Within DFT-r2SCAN, LaRhSi3 (space group I4mm, tetragonal) is found to have a highest phonon energy of 49 meV.
Within DFT-r2SCAN, N3Ti4Zn (space group P63/mmc, hexagonal) is found to have a highest phonon energy of 76 meV.
Al5BaPt2 (space group Immm, orthorhombic) was studied in DFT-r2SCAN, where its highest phonon energy equals 57 meV.
In2Pd8Se (space group P4/mmm, tetragonal) was studied in DFT-r2SCAN, where its highest phonon energy equals 28 meV.
CuIn2 (space group Fm-3m, cubic) was studied in DFT-r2SCAN, where its highest phonon energy equals 22 meV.
rock-salt AsY was studied in DFT-r2SCAN, where its highest phonon energy equals 29 meV.
Within PBEsol + spin-orbit coupling, Hf2Zr2C3 (space group C2/m) is found to have a highest phonon energy of 79 meV.
CoNdSi2 (space group Cmcm, orthorhombic) was studied in DFT-r2SCAN, where its highest phonon energy equals 49 meV.
Al3Au4 (space group I4/mmm, tetragonal) was studied in PBEsol + spin-orbit coupling, where its highest phonon energy equals 45 meV.
Within PBEsol on HSE06 bands + spin-orbit coupling, free carriers (electrons) in HfO2 (space group Pca21, orthorhombic) is found to have a highest phonon energy of 96 meV.
Within DFT-PBEsol, Rh4Si2Y (space group Pnma, orthorhombic) is found to have a highest phonon energy of 50 meV.
GeTa (space group P213, cubic) was studied in DFT-r2SCAN, where its highest phonon energy equals 35 meV.